Simulation summary

one P atom filling a single Zr vacancy 4.3 Å beneath the Si-terminated (021) facet of ZrSi2 (axes c < a < b, P relaxes off the site) was studied in rev-vdW-DF2, where its perpendicular height of phosphorus measured from the outermost atoms of the clean surface equals -3.75 Å, its displacement Δr of P from its nominal lattice site equals 0.91 Å, its distance from the phosphorus atom to its nearest silicon neighbor equals 2.27 Å, its partial charge on P from Bader analysis equals -0.94 e and its maximum relaxation distance of any host atom equals 0.24 Å.
atomic P on the Si-terminated MnP-type RhSi(011) surface (axes b < a < c, 1.3 P atoms/nm², most stable site) was studied in rev-vdW-DF2, where its perpendicular height of phosphorus measured from the outermost atoms of the clean surface equals 1.40 Å, its distance from the phosphorus atom to its nearest silicon neighbor equals 2.25 Å, its distance from the phosphorus atom to its nearest rhodium neighbor equals 2.49 Å and its partial charge on P from Bader analysis equals -0.64 e.